First-principles data

According to r2SCAN, orthorhombic Sc2ZrCoCu2Al3 (010) in Amm2 (thickness t = 22.6 Å) has a mean nearest-neighbour distance of 2.535 Å, a film thickness (nucleus to nucleus) of 21.28 Å and a minimum nearest-neighbour distance of 2.376 Å.
According to HSEsol, tetragonal LaYAgZn in P4mm has a DOS within ~0.4 eV of EF of 0.715 states/eV per atom.
According to HSE06, the neutral point defect V_Ti (site 1 of 3) in tetragonal HfZrTi3N5 in I4mm (supercell size: 50 atoms, reference: pure elements) (remark: doubtful: it includes the strain energy of another functional's geometry) has an E_form of 1.9 eV.
At the HSE06 level, the neutral point defect V_O (site 2 of 2) in tetragonal Rh2MoO6 in P4_2/mnm (supercell size: 36 atoms, reference: pure elements) (remark: doubtful: it includes the strain energy of another functional's geometry) shows an E_form of 3.1 eV.
At the PBEsol level, the (001) surface of FeCo4Ni4 in I4/mmm (3.5 Å film) (remark: doubtful) shows a DOS within ~0.2 eV of EF of 1.543 states/eV per atom and a DOS spin polarization near EF of -72.29 %.
According to SOGGA, orthorhombic SrCd2 in Imma has an E_form of -0.3 eV atom⁻¹.
At the PBEsol level, the point defect Sn_Sb (site 1 of 4) in orthorhombic In3Ga2PSb4 in Imm2 (substitution level 1/12) shows a DOS within ~0.4 eV of EF of 0.189 states/eV per atom.
According to PBEsol, rhombohedral In3Te2 (11-20) in R-3m (thickness t = 8.6 Å) has a mean nearest-neighbour distance of 2.969 Å, a film thickness (nucleus to nucleus) of 6.911 Å and a minimum nearest-neighbour distance of 2.921 Å.